When a pair made of Ge on the Si site and C on the O site (Ge_Si–C_O) in α-quartz silica (charge 0, spin 1, about C1 symmetry, nucleus: O with 2 Si at 1.61 to 1.62 Å, 2.78 Å from the atom with the most spin) is calculated with r2SCAN on HSE06 geometries (remark: in a test radical the isotropic part was over 25% off the all-electron value), the isotropic ¹⁷O hyperfine coupling a is -2.39 MHz and the axial ¹⁷O hyperfine coupling b (A∥ = a + 2b) is -2.61 MHz.

We ran hybrid DFT (HSE06) on S on O's site in monoclinic HfO2 [P21/c] (charge +1, spin 1/2, on the O site with 3 Hf at a mean 2.08 Å, about C1 symmetry, nucleus: O with 3 Hf at 2.07 to 2.14 Å, 2.58 Å from the atom with the most spin) (remark: this charge is never the stable one) and found that its isotropic ¹⁷O hyperfine coupling a is -5.72 MHz, its axial ¹⁷O hyperfine coupling b (A∥ = a + 2b) is -4.39 MHz, its quadrupole coupling eQVzz/h of ¹⁷O is -1.37 MHz, its field-gradient asymmetry η is 0.85, its net spin on the atom (in its Voronoi cell) is 0.025 electrons and its net s spin on the atom (in its PAW sphere) is 0.001 electrons.

When interstitial Al (Alᵢ) in corundum (alumina) (charge 0, spin 1/2, about C3 symmetry, nucleus: O with 3 Al at 1.75 to 1.80 Å, 2.94 Å from the atom with the most spin, mean of 3 alike) is calculated with hybrid DFT (HSE06) (remark: the state is in doubt), the isotropic ¹⁷O hyperfine coupling a is -42.0 MHz, the axial ¹⁷O hyperfine coupling b (A∥ = a + 2b) is -7.09 MHz, the net spin on the atom (in its Voronoi cell) is 0.050 electrons, the net s spin on the atom (in its PAW sphere) is 0.005 electrons and the net p spin on the atom (in its PAW sphere) is 0.031 electrons.